Formula; Space group; System; Method; Remark; Result
ZrVSi; P4/nmm, No. 129; strained +4.5% in shear between [001] and [100]; PET-OMAD-S (machine-learned potential); -; "strain energy per atom 9.020 meV per atom; τ_shear 4.081 GPa"
BN; F-43m; -2% biaxial strain in the (001) plane; CHGNet 0.3.0 (machine-learned potential); -; "strain energy per atom 7.709 meV per atom; average in-plane stress (tensile positive) -11.26 GPa"
ordered Hf0.5Zr0.5O2; C2/m, No. 12; +0.5% (010) biaxial strain; MACE-MPA-0 (machine-learned potential); -; "strain energy per atom 0.626 meV per atom; average in-plane stress (tensile positive) 1.788 GPa"
Cu2InAlTe4; I-4, No. 82; [110] axis strained uniaxially by +2.4%; r2SCAN+rVV10; doubtful: it includes the strain energy of another functional's geometry; strain energy per atom 1.962 meV per atom
LaRu2Cd2B; P4/mmm; +4.5% biaxial strain in the (001) plane; PET-MAD-S 1.6 (machine-learned potential); -; "strain energy per atom 46.11 meV per atom; average in-plane stress (tensile positive) 8.578 GPa"
NiWO4; P2/c; -1.5% uniaxial strain along [001]; PET-OMat-S (machine-learned potential); -; "strain energy per atom 1.751 meV per atom; applied uniaxial stress (σ > 0 for tension) -3.322 GPa"
WMo3S7Te; P3m1, No. 156; -1% (0001) biaxial strain; PBE+D3(BJ); -; "strain energy per atom 3.445 meV per atom; average in-plane stress (tensile positive) -2.873 GPa"
sodium zinc orthosilicate; Pc, No. 7; -2.4% (001) biaxial strain; r2SCAN; -; "strain energy per atom 3.639 meV per atom; average in-plane stress (tensile positive) -1.754 GPa"
Ti4Co5Pt; P4/mmm; +3% biaxial strain in the (001) plane; PBE; doubtful; strain energy per atom 20.97 meV per atom
C15 ZrW2; -; [111] axis strained uniaxially by +2.4%; PET-MAD-S 1.6 (machine-learned potential); -; "strain energy per atom 9.064 meV per atom; applied uniaxial stress (σ > 0 for tension) 6.470 GPa"
ordered W0.5Mo0.5N; P-3m1, No. 164; strained +0.75% in shear between [0001] and [1-100]; PET-OMat-S (machine-learned potential); -; "strain energy per atom 0.562 meV per atom; τ_shear 2.221 GPa"
indium nitride; -; [0001] axis strained uniaxially by +1.6%; PBEsol+D3(BJ); -; "strain energy per atom 2.052 meV per atom; applied uniaxial stress (σ > 0 for tension) 2.859 GPa"
V2Al; P4_2/mnm, No. 136; -3.6% (001) biaxial strain; PET-OMat-S (machine-learned potential); -; "strain energy per atom 30.40 meV per atom; average in-plane stress (tensile positive) -10.49 GPa"
GeSi2C2; R3m, No. 160; +1.6% biaxial (0001) strain at constant perpendicular cell length; PET-MAD-S 1.6 (machine-learned potential); -; "strain energy per atom 7.201 meV per atom; average in-plane stress (tensile positive) 5.630 GPa"
gallium arsenide; -; -0.75% (001) biaxial strain; RPBE; -; "strain energy per atom 0.909 meV per atom; average in-plane stress (tensile positive) -0.763 GPa"
BiSb3Se3Te3; R3m, No. 160; +2.4% (001) biaxial strain; PBE+D3(BJ); -; "strain energy per atom 7.744 meV per atom; average in-plane stress (tensile positive) 1.728 GPa"
anatase titanium dioxide; I4_1/amd, No. 141; -1.5% (100) biaxial strain; Buckingham (force field); -; "strain energy per atom 6.658 meV per atom; average in-plane stress (tensile positive) -6.524 GPa"
ordered Al0.5In0.5N; R-3m, No. 166; uniaxial [0001] strain of +2.25%, laterally clamped; SCAN; -; "strain energy per atom 7.159 meV per atom; applied uniaxial stress (σ > 0 for tension) 10.90 GPa"
LaAlSi; I4_1md, No. 109; -1% (001) biaxial strain; PET-OMat-S (machine-learned potential); -; "strain energy per atom 1.993 meV per atom; average in-plane stress (tensile positive) -1.409 GPa"
L10 NiFe; -; [100] axis strained uniaxially by +1%; SevenNet-0 (machine-learned potential); -; "strain energy per atom 0.623 meV per atom; applied uniaxial stress (σ > 0 for tension) 1.735 GPa"
CdHgTe2; P3m1; +1% uniaxial strain along [11-20], other dimensions held; Stillinger-Weber (force field); -; "strain energy per atom 0.717 meV per atom; applied uniaxial stress (σ > 0 for tension) 0.661 GPa"
10H-zinc sulfide; P6_3mc, No. 186; [0001] axis strained uniaxially by +1.5%; Stillinger-Weber (force field); -; "strain energy per atom 0.882 meV per atom; applied uniaxial stress (σ > 0 for tension) 0.938 GPa"
MnCoNi6; C2/m, No. 12; +0.5% (001) biaxial strain; MEAM (force field); -; "strain energy per atom 0.492 meV per atom; average in-plane stress (tensile positive) 1.406 GPa"
ordered ZnSe0.4Te0.6; I-4m2, No. 119; [001] axis strained uniaxially by +1.5%; PBE; -; "strain energy per atom 0.700 meV per atom; applied uniaxial stress (σ > 0 for tension) 0.629 GPa"